Simulation summary

CuPt-ordered In₀.₅Ga₀.₅Sb, substitutional Sn impurity at the In site (Sn_In), 1 in 7 by vdW-DF-cx (remark: doubtful: it includes the strain energy of another functional's geometry) => substitution energy 0.29 eV
Sn₂GeSeTe₂ (space group P3m1), substitutional As impurity at the Te site (As_Te) (next to 3 Ge and 3 Sn), 1 in 8 by PBE (remark: doubtful: it includes the strain energy of another functional's geometry) => substitution energy 0.57 eV
Cr3Si (space group Pm-3n), V substituting for Cr, 1 in 24 by PBE (remark: doubtful: it includes the strain energy of another functional's geometry) => substitution energy -0.35 eV
Al₂O₃ (space group R3m), substitutional N impurity at the O site (N_O) (site 2 of 3), 1 in 21 by MACE-MPA-0 (machine-learned potential) (remark: doubtful) => substitution energy 4.87 eV
YScSi₂O₇ (space group C2), substitutional Al impurity at the Si site (Al_Si), 1 in 6 by PBEsol => substitution energy 2.72 eV
Hf5C2N3 (space group C2/m), B substituting for C, 1 in 6 by PBE (remark: doubtful: it includes the strain energy of another functional's geometry) => substitution energy 1.17 eV
ordered CoGe₀.₂₅Si₀.₇₅ (space group R3), substitutional Zn impurity at the Co site (Zn_Co) (next to 6 Co, 1 Ge and 6 Si), 1 in 16 by PET-OMat-S (machine-learned potential) => substitution energy 2.23 eV
ordered In₀.₅Ga₀.₅Se (space group Pm), substitutional Zn impurity at the Ga site (Zn_Ga) (site 3 of 4), 1 in 8 by r2SCAN+D4 (remark: doubtful: it includes the strain energy of another functional's geometry) => substitution energy 0.65 eV
NiAl₃ (space group Cmmm), substitutional Si impurity at the Al site (Si_Al) (next to 10 Al and 2 Ni), 1 in 24 by MACE-MPA-0 (machine-learned potential) => substitution energy 0.18 eV
ordered MgSn₀.₅Si₀.₅N₂ (space group C2), substitutional Ge impurity at the Si site (Ge_Si), 1 in 4 by LAK (remark: doubtful: it includes the strain energy of another functional's geometry) => substitution energy 2.38 eV
PtSeTe (space group P3m1), substitutional S impurity at the Se site (S_Se), 1 in 9 by rev-vdW-DF2 (remark: doubtful: it includes the strain energy of another functional's geometry) => substitution energy -0.04 eV
C15 HfZn₂ (space group Fd3̄m), substitutional Au impurity at the Zn site (Au_Zn), 1 in 16 by PBEsol (remark: doubtful: it includes the strain energy of another functional's geometry) => substitution energy -0.29 eV
In4Se3S (space group P3m1), Br substituting for S, 1 in 4 by LDA (remark: doubtful: it includes the strain energy of another functional's geometry) => substitution energy 0.50 eV
trigonal Se (space group P3121), Sb substituting for Se, 1 in 27 by MACE-MPA-0+D3(BJ) (machine-learned potential) => substitution energy -0.04 eV
CuBiSCl₂ (space group Cmcm), substitutional I impurity at the S site (I_S), 1 in 6 by MACE-MPA-0+D3(BJ) (machine-learned potential) => substitution energy 0.45 eV
Ti₂NbCN₂ (space group P3m1), substitutional Se impurity at the C site (Se_C), 1 in 4 by PBEsol (remark: doubtful: it includes the strain energy of another functional's geometry) => substitution energy 2.81 eV
chalcopyrite MgGeP₂, substitutional Sb impurity at the Ge site (Sb_Ge), 1 in 8 by BLYP (remark: doubtful: it includes the strain energy of another functional's geometry) => substitution energy 1.29 eV
KTiPBr₂ (space group P6̄m2), substitutional Sn impurity at the P site (Sn_P), 1 in 7 by PBEsol => substitution energy 0.63 eV
moissanite-6H (SiC), substitutional B impurity at the C site (B_C) (site 1 of 3), 1 in 24 by SevenNet-l3i5 (machine-learned potential) => substitution energy 1.71 eV
NbWSe₃Te (space group P3m1), substitutional Bi impurity at the W site (Bi_W), 1 in 4 by PBE (remark: doubtful: it includes the strain energy of another functional's geometry) => substitution energy 3.16 eV
Ga₄NPAs₂ (space group I4̄), substitutional Si impurity at the N site (Si_N), 1 in 4 by SevenNet-l3i5+D3(BJ) (machine-learned potential) => substitution energy 0.61 eV
ordered SnS₁.₅Te₀.₅ (space group P3m1), substitutional As impurity at the S site (As_S) (site 2 of 3), 1 in 12 by rev-vdW-DF2 => substitution energy 1.32 eV
C-type La₂O₃, substitutional Sc impurity at the La site (Sc_La) (site 2 of 2), 1 in 16 by SevenNet-l3i5 (machine-learned potential) => substitution energy 0.60 eV
ordered SnSSe₀.₅Te₀.₅ (space group P3m1), substitutional Bi impurity at the Te site (Bi_Te), under -0.75% of biaxial strain in the (0001) plane (on the ordered crystal's own axes), 1 in 4 by LDA (remark: doubtful: it includes the strain energy of another functional's geometry) => substitution energy -0.01 eV
ordered Ge₀.₂₅Si₀.₇₅O₂ (space group C2), substitutional Ga impurity at the Si site (Ga_Si) (site 2 of 2), 1 in 6 by PBE => substitution energy 5.69 eV
ordered InP₀.₂₅As₀.₅Sb₀.₂₅ (space group P3m1), substitutional Sn impurity at the P site (Sn_P), 1 in 4 by PBE (remark: doubtful: it includes the strain energy of another functional's geometry) => substitution energy 0.97 eV
WGeSi (space group Cmcm), substitutional As impurity at the Si site (As_Si), 1 in 12 by vdW-DF-cx (remark: doubtful: it includes the strain energy of another functional's geometry) => substitution energy 1.07 eV
Si4GeC3 (space group P-43m), N substituting for Ge, 1 in 4 by MACE-MPA-0 (machine-learned potential) => substitution energy -3.00 eV
GaAl₅N₆ (space group P31m), substitutional Si impurity at the N site (Si_N) (site 2 of 3), 1 in 18 by WC (remark: doubtful: it includes the strain energy of another functional's geometry) => substitution energy 7.40 eV
LiPt₇ (space group Fm3̄m), substitutional Ni impurity at the Pt site (Ni_Pt) (next to 2 Li and 10 Pt), 1 in 28 by PBEsol => substitution energy 0.21 eV
Mg₃Zn₃S₅Se (space group P3m1), substitutional Sb impurity at the Zn site (Sb_Zn) (site 1 of 3), 1 in 12 by PBE+rVV10L (remark: doubtful: it includes the strain energy of another functional's geometry) => substitution energy 3.22 eV
HfZr₂GeO₈ (space group Pm), substitutional Nb impurity at the Zr site (Nb_Zr) (site 1 of 2), 1 in 4 by r2SCAN (remark: doubtful: it includes the strain energy of another functional's geometry) => substitution energy 3.18 eV